When a nanosheet of VReS4 (at the lattice parameters of MoReS4) is calculated with PBE+SOC, the electron affinity χ is 4.6 eV. We ran DFT-LDA on Mn2RuCo [Pmmm] (on the lattice of Mn2FeCo) and found that its average nearest-neighbour interatomic distance is 2.371 Å and its average nearest-neighbor distance at the 14-coordinate Ru site is 2.539 Å. When HgZn5Te6 [#8] (-2% (100) biaxial strain) is calculated with Stillinger-Weber (force field), the volume is 29 Å3/atom. We ran HSE06 hybrid DFT on LaC3O6H3 [#160] and found that its calculated band gap is 6.0 eV. When Ga3AlN4 [Cm] (+3% biaxial strain in the (100) plane, other dimensions held) is calculated with HSE06@PBE, the calculated band gap is 2.9 eV. When Al0.25Ga0.75N (alloy, amorphous) is measured, the optical gap is 4.1 eV (film, from transmission cutoff near 300 nm, UV-visible transmission). We ran DFT (PBE) on Mo2C [#60] (P = 2.5 GPa) and found that its volume is 12 Å3/atom. We ran DFT (PBE) on MoRh [#166] and found that its basal-plane ρλ is 4.494 10⁻¹⁶ Ω m² and its ρ × λ parallel to the c axis is 7.004 10⁻¹⁶ Ω m². We ran DFT (PBE) on CsCl-type ScPt and found that its D(E) averaged from about 0.2 eV below to about 0.2 eV above E_F is 0.629 states/eV per atom, its mean carrier speed at the Fermi energy is 6.868 10⁵ m/s, its Hill-averaged shear modulus G_H is 42.18 GPa, its VRH Young's modulus is 114.9 GPa, its elastic constant C11 is 177.9 GPa and its elastic constant C12 is 118.6 GPa. We ran DFT (PBEsol) on CdMgTe2 [P3m1] and found that its calculated minimum vertical band gap is 1.306 eV. When L12 TaIr3 [Pm-3m] is calculated with DFT (PBE), the bulk modulus B_0 is 325 GPa. When Y3AlO6 [#8] ((001) in-plane biaxial strain of +2.4%, no out-of-plane cell relaxation) is calculated with DFT (PBEsol) (remark: doubtful), the directional harmonic mean hole mass ⟨1/m_h*⟩⁻¹ is 3.760 m_e. We ran SevenNet-l3i5 (machine-learned potential) on ScLaLuAlO6 [#146] and found that its elastic constant C44 is 74.10 GPa, its ν (Hill average) is 0.278, its longitudinal acoustic velocity (polycrystalline average) is 6.172 km/s, its v_t (polycrystal) is 3.423 km/s and its Debye temperature from elastic constants is 494.5 K. We ran AM05 on Fe4As [#215] and found that its D(E) averaged from about 0.2 eV below to about 0.2 eV above E_F is 1.099 states/eV per atom, its spin polarisation in the vicinity of the Fermi level is -38.70 % and its largest atomic spin magnetic moment is 2.261 Bohr magnetons. We ran r2SCAN meta-GGA on MoSeTe [#6] and found that its directional harmonic mean hole mass ⟨1/m_h*⟩⁻¹ is 1.515 m_e. When TaMo3S6Se2 [#44] (uniaxial strain ε = +2% along [100]) is calculated with PBE+D3(BJ), the maximum distance from S to its first-shell neighbors is 2.450 Å and the mean transverse strain ε_trans is -0.359 %. When PbSi2C2Sn [P3m1] is calculated with MACE-MPA-0 (machine-learned potential) (remark: without LO-TO splitting), the highest phonon wavenumber at q = 0 (without LO–TO splitting) is 725 cm^-1. We ran PET-OMat-S (machine-learned potential) on AuCuO2 [R-3m] and found that its volume is 15 Å3/atom. We ran HSE06 hybrid DFT on HfSi3O8 [#25] and found that its calculated band gap is 5.2 eV. When RbNiF3 [#194] is calculated with PBEsol+U, the largest atomic spin magnetic moment is 1.753 Bohr magnetons. We ran PBE+U on MnV3F14 [#12] and found that its volume is 16 Å3/atom. When PbSn3O8 [Cmmm] is calculated with MACE-MPA-0 (machine-learned potential), the volume is 13 Å3/atom. We ran PET-OMAD-S (machine-learned potential) on Sn4S5Se3 [R3m] and found that its frequency of the lowest Γ-point optical mode (negative values denote imaginary frequencies) is 55.04 cm^-1. When a nanosheet of SbNbC2 (ε_yy = +2.4%, other strain components zero, y in-plane and ⊥ shortest lattice vector) is calculated with DFT-LDA, the directional harmonic mean hole mass ⟨1/m_h*⟩⁻¹ is 0.690 m_e. We ran DFT (PBEsol) on BaSb2 [#11] and found that its volume is 34 Å3/atom.